Calculated properties

Calculations on substitutional titanium on the chromium site (Ti_Cr) in tetragonal ZnPd9Cr2 in No. 123 (sublattice concentration 1/8) with GGA-PBEsol (remark: not the ground state) yield a DOS near EF (about ±0.4 eV) of 1.100 states/eV per atom, a spin polarization near the Fermi level of 36.68 %, a total magnetization of the cell of 17.3 μB and a maximum local spin moment of 2.804 μB.
Calculations on triclinic ordered ZnS0.125Se0.875 in No. 1 with r2SCAN+rVV10 yield a calculated largest gap near EF of 1.994 eV and a calculated energy of the lowest unoccupied state relative to the highest occupied state of 1.994 eV.
With r²SCAN, we obtain for tetragonal Al4Ga3AuBa2 in No. 115 a lattice parameter along the a axis of 4.527 angstrom and a c lattice constant of 11.06 angstrom.
Calculations on a neutral In-on-Ga antisite (site 2 of 3) in In3Ga3Se5Te in P3m1 (48-atom cell) with HSE06+D3(BJ) yield a calculated largest gap near EF of 1.091 eV and a calculated energy of the lowest unoccupied state relative to the highest occupied state of 1.091 eV.
Calculations on substitutional iridium on the magnesium site (Ir_Mg) in tetragonal magnesium acetylide in No. 136 (sublattice concentration 1/16) with GGA-PBEsol yield a substitution energy E_sub of 2.46 eV.
With GAM, we obtain for a neutral missing magnesium atom (v_Mg) (13-fold site) in hexagonal Ag4YMg6 in No. 187 (vs. pure elements, 33 atoms/cell) (remark: doubtful: it includes the strain energy of another functional's geometry) an E_f of 0.85 eV.
In experiments on Si0.8C0.2 (alloy, amorphous), the band gap is 2.0 eV (film, plasma-deposited from SiH4 and C2H4). Calculations on Si4C in R-3m with HSE yield a calculated band gap of 0.00 eV.
Calculations on triclinic Zn12SbAs7O24 in No. 1 with HSE (remark: doubtful: it includes the strain energy of another functional's geometry) yield a Zn3As2O6–Zn3Sb2O6 mixing energy (P21/c endmembers as reference) of -0.038 meV per atom.
With HSE, we obtain for the (111) cubic InTi3 surface in No. 221 (thickness t = 11.9 Å) a DOS near EF (about ±0.2 eV) of 0.957 states/eV per atom.
In the lab, Nb5Te4 (I4/m) shows a = 10.231, c = 3.719 Å (Ti5Te4 type). Calculations on Nb5Te4 in I4/m with r²SCAN yield a lattice parameter along the a axis of 10.37 angstrom and a c lattice constant of 3.721 angstrom.
Calculations on substitutional nitrogen on the oxygen site (N_O) (site 1 of 3) in tetragonal CuBa2Si2O7 in No. 113 (sublattice concentration 1/28) with GGA-PBEsol yield a substitution energy E_sub of 4.90 eV.
Calculations on a neutral missing sulfur atom (v_S) (4-fold site) in monoclinic BiMnS2Br in No. 12 (30 atoms per supercell) with GGA-PBEsol (remark: not the ground state) yield a total magnetization of the cell of 30 μB and a maximum local spin moment of 4.337 μB.
With HSE, we obtain for Se substituting for O (site 2 of 3) in CaMg3C4O12 in R32 (1 in 24) a substitution energy E_sub of 5.39 eV.
Calculations on a neutral missing niobium atom (v_Nb) in rhombohedral Mo2NbTaC3 in No. 160 (28 atoms per supercell) with r²SCAN yield a DOS near EF (about ±0.4 eV) of 0.386 states/eV per atom.
Calculations on a neutral missing oxygen atom (v_O) (site 1 of 3) in monoclinic RhPO5 in No. 15 (28 atoms per supercell) with GGA-PBEsol yield a DOS near EF (about ±0.4 eV) of 0.484 states/eV per atom, a spin polarization near the Fermi level of -11.64 %, a total magnetization of the cell of 2.896 μB and a maximum local spin moment of 0.524 μB.
Calculations on a (010)-oriented film of In2ZnPdPt2Hf3 (thickness ≈ 13 Å, indexed as {10-10} in the underlying hexagonal cell) with r²SCAN yield a DOS near EF (about ±0.2 eV) of 0.609 states/eV per atom.
Calculations on Ti substituting for La in SrLaNiO4 in Cmcm (1 in 4) with HSE yield a DOS near EF (about ±0.4 eV) of 0.000 states/eV per atom, a total magnetization of the cell of 5 μB and a maximum local spin moment of 1.674 μB.
With mBEEF, we obtain for the (010) rhombohedral ordered Cd0.2Hg0.4Zn0.4Te surface in No. 160 (thickness t = 8.9 Å) an EA of 4.16 eV.
Calculations on rhombohedral Al4CdAs4Se in No. 160 with HSE yield a calculated largest gap near EF of 2.248 eV and a calculated energy of the lowest unoccupied state relative to the highest occupied state of 2.248 eV.
With r²SCAN, we obtain for substitutional tantalum on the osmium site (Ta_Os) in rhombohedral OsNbLi2O6 in No. 148 (sublattice concentration 1/4) (remark: not the ground state; doubtful) a substitution energy E_sub of -7.34 eV.
Calculations on substitutional lithium on the palladium site (Li_Pd) in L12 Cu3Pd (sublattice concentration 1/8) with GGA-PBEsol yield a DOS near EF (about ±0.4 eV) of 0.343 states/eV per atom.
With HISS, we obtain for the (010) monoclinic lanthanum diantimonide surface in No. 14 (thickness t = 10.9 Å) an electron work function of 3.79 eV.
Calculations on neutral antisite lithium on the iridium sublattice (Li_Ir) in cubic AlIrNbLi in No. 216 (32 atoms per supercell) with PBEsol+DMFT yield a largest local d moment surviving at long times in the paramagnet of 0.171 μB and an instantaneous d-shell moment (maximum over sites) of 1.777 μB.
With HSE, we obtain for substitutional selenium on the sulfur site (Se_S) (next to 1 Cu and 2 Pt) in orthorhombic BiPtCuS3 in No. 19 (sublattice concentration 1/24) (remark: doubtful: the cell isn't fully relaxed) a substitution energy E_sub of 0.23 eV.